Computed values

r2SCAN ΔSCF predicts that an O atom (neighbours Zn at 2.05 Å (which has 4 O), In at 2.11 Å (4 O), Zn at 2.14 Å (5 O), Zn at 2.14 Å (5 O); 2.36 Å from the defect) at an O vacancy with one H 4.6 Å away (charge -1; as H on metal; the missing O was bonded to 3 In and 1 Zn; the metals nearest to the vacant site are In at 1.7 Å, In at 2.3 Å, In at 2.5 Å, In at 2.5 Å and Zn at 3.5 Å) in non-crystalline In-Zn oxide of metal composition In:Zn = 1:1 (remark: not checked against measurements; a learned potential made the glass; it may ionize in a larger cell; metals trap two of the electrons, and in HSE06 such forms are almost never as stable as charge +1; without the cell's charged background, about 0.2 eV higher per unit of positive charge) has an O 1s XPS binding energy shift vs. the mean over O atoms in the defect-free film of -1.43 eV.
HSE06 ΔSCF predicts that an O atom (bonded to 1 H at 0.97 Å, 1 Si at 1.70 Å and 1 Hf at 2.21 Å; bonded to the added H; 0.9 Å into the amorphous SiO2 from the interface) at interstitial H (charge +1; 1.7 Å into the amorphous SiO2 from the interface) in a stack of amorphous Hf0.5Zr0.5O2 on amorphous SiO2 (remark: atoms' shifts narrowly missed their lab check; one small model of the interface) has a defect-induced shift in the O 1s binding energy of the same atom of 3.40 eV.
r2SCAN ΔSCF predicts that an O atom (neighbours Ga at 1.85 Å (which has 4 O), Ga at 1.93 Å (5 O), Ga at 1.93 Å (5 O); 3.09 Å from the defect) at an O vacancy (charge 0; the missing O was bonded to 3 Ga; nearest metals Ga at 1.6 Å, Ga at 1.7 Å, Ga at 2.3 Å, Ga at 2.9 Å and Ga at 3.1 Å) in non-crystalline In-Ga oxide of metal composition In:Ga = 1:2 (remark: not checked against measurements; a learned potential made the glass) has an O 1s XPS binding energy shift vs. the mean over O atoms in the defect-free film of 0.19 eV.
HSE06 ΔSCF predicts that an O atom (bonded to 2 Si at 1.65 to 1.67 Å with an angle of 170°; 1.4 Å from the defect's centre; 2.5 Å into the amorphous Si4O5N2 from the interface) at an O vacancy with added F (charge 0; spin moment 1 μB; 2.1 Å into the amorphous Si4O5N2 from the interface) in a stack of Si4O5N2 on Si(001) (remark: atoms' shifts narrowly missed their lab check; one small model of the interface; the mean of any spin-split line) has a defect-induced shift in the O 1s binding energy of the same atom of 0.17 eV.
PBEsol ΔSCF on r2SCAN geometries predicts that Be on Ga's site next to C on O's site in beta-Ga2O3 [C2/m] (charge +3, on the Ga site with 6 O at 1.94 to 2.07 Å and the O site with 4 Ga at 1.87 to 2.07 Å, atom: O with 1 C at 1.30 Å and 1 Ga at 1.95 Å, 1.3 Å from the defect) (remark: such values missed their lab check) has an O 1s binding energy shift with respect to the corresponding site in the pristine bulk of 2.79 eV and an O 1s BE shift referenced to the mean over O sites in the pristine host of 2.57 eV.
HSE06 ΔSCF on r2SCAN geometries predicts that the F_O–Zr_Y pair in cubic Y₂O₃ [Ia3̄, No. 206] (charge -2, on the Y site with 6 O at 2.25 to 2.33 Å, atom: O with 1 Zr at 2.11 Å and 3 Y at 2.22 to 2.33 Å, 2.1 Å from the defect) (remark: such values missed their lab check; the ground state's spin is unsure) has an O 1s core-electron binding energy shift (ΔCEBE) relative to the pristine lattice of -0.39 eV.
HSE06 ΔSCF on r2SCAN+rVV10 geometries gives an O atom (in a molecule with no bond to the surface; bonded to H and C; donating an H bond to O) of intact adsorbed EtCOOH on hydroxylated α-Al2O3(0001), with 15.3 bridging OH per nm² (coverage 0.73 per nm²) (remark: not checked against measurements) a core-level O 1s binding-energy shift (relative to O bonded to H and C in gaseous EtCOOH) of -2.52 eV.
PBEsol ΔSCF on r2SCAN+rVV10 geometries predicts that a surface O atom (bonded to 4 La; 1.1 Å below the adsorbate-free surface's top heavy atom) beside reacted H2S (split into SH (on La) and H (on O)) on clean h-La₂O₃(0001) surface (θ = 0.83 nm⁻²) (remark: its lab check passed, but had no case like this; the substrate's O line converged slowly; other products may be lower; a little less sure, as it converged slowly) has an O 1s relative binding energy (substrate line set to zero) of -0.22 eV.
HSE06 ΔSCF on r2SCAN geometries gives an O atom (neighbours Ga at 1.86 Å (which has 5 O), Ga at 1.89 Å (3 O), In at 2.11 Å (5 O); 2.44 Å from the defect) at an O vacancy (charge 0; the missing O was bonded to 3 Ga; nearest metals Ga at 1.4 Å, Ga at 1.6 Å, Ga at 2.8 Å, Ga at 3.2 Å and Ga at 3.4 Å) in non-crystalline In-Ga oxide of metal composition In:Ga = 1:5 (remark: not checked against measurements; a learned potential made the glass) an O 1s XPS binding energy shift vs. the mean over O atoms in the defect-free film of -0.15 eV.
r2SCAN ΔSCF on HSE06 geometries predicts that an O atom (bonded to 2 Si at 1.63 to 1.64 Å with an angle of 140°; 4.7 Å from the defect's centre; 5.3 Å into the amorphous SiO2 from the interface) at an O vacancy (charge 0; 4.3 Å into the amorphous SiO2 from the interface) in a stack of SiO2 on GaN(1-100) (remark: atoms' shifts narrowly missed their lab check; one small model of the interface) has an O 1s CLS vs. mean BE inside defect-free a-SiO₂ of -0.12 eV.
HSE06 ΔSCF on HSE06+D3(BJ) geometries predicts that an O atom (bonded to 2 Al at 1.74 to 1.84 Å with an angle of 106°; 0.0 Å from the defect's centre; 1.4 Å into the amorphous Al2O3 from the interface) at an O dangling bond (backed by one Al) (charge -1; 1.4 Å into the amorphous Al2O3 from the interface) in a stack of amorphous Al2O3 on monolayer WSe2 (remark: atoms' shifts narrowly missed their lab check; one small model of the interface; includes a wider rearrangement of the stack; a bond of the stack has broken) has an O 1s CLS vs. mean BE inside defect-free a-Al₂O₃ of -2.29 eV.
HSE06 ΔSCF predicts that an O atom (bonded to 3 Hf at 2.04 to 2.11 Å; 3.1 Å from the defect's centre; 2.1 Å into the amorphous HfO2 from the interface) at interstitial H (charge -1; 5.2 Å into the amorphous HfO2 from the interface) in a stack of amorphous SiO₂ capped with amorphous HfO₂ (remark: atoms' shifts narrowly missed their lab check; one small model of the interface; includes a wider rearrangement of the stack) has a defect-induced shift in the O 1s binding energy of the same atom of -0.48 eV.